At the BEEF-vdW on rev-vdW-DF2 geometries level, an ordered monolayer of the carboxylic acid C7HF5O2 (R-COOH → RCOO* + ½ H2, R = pentafluorophenyl) on bare Au(111) (3.43 molecules per nm², 2 per cell) (remark: not checked against measurements; without the herringbone reconstruction) shows an energy of reaction per attached molecule starting from the unfunctionalised substrate and the gas (negative if downhill) of 0.19 eV and a work function Φ of the uncoated substrate of 5.38 eV.